Simulation summary

[r2SCAN+rVV10 with HSE06 band edges] stibnite (antimony trisulfide), tantalum incorporated on the antimony sublattice (Ta_Sb), on the 4c site with 5 S neighbours at a mean 2.70 Å, with the pure elements as reservoirs (remark: a lower state may be missing; not checked against measurements): formation energy with Fermi level in mid gap = -1.75 eV, most stable charge with Fermi level in mid gap = 2 e